Calculated properties

| compound | space group | case | theory | remark | result |
|---|---|---|---|---|---|
| Sn3S5Se | P3m1 | - | PBE+D3(BJ) | - | formation energy per atom -0.51 eV/atom |
| Nb2SnO6 | P-3m1 | at 4 GPa | PBEsol | doubtful | me* 1.52 m₀ |